HSE06 run on Ga_Hf near the a-HfO2/a-InGa3Zn2O8 interface, within a-HfO2, 6.1 Å beyond interface 1, first shell of 7 O (remark: one site in one model; a metastable level; includes a wider rearrangement of the stack; involves a charge at which the stack's own anions bond to each other; this method missed its lab check) finished: trap energy ET − EV for the +1/0 transition, with respect to the a-InGa3Zn2O8 valence band = 2.17 eV, (+1/0) charge transition level below the CBM of amorphous InGa3Zn2O8 = 0.69 eV, trap energy ET − EV for the +1/0 transition, with respect to the a-HfO2 valence band = 1.65 eV, (+1/0) charge transition level below the CBM of amorphous HfO2 = 3.90 eV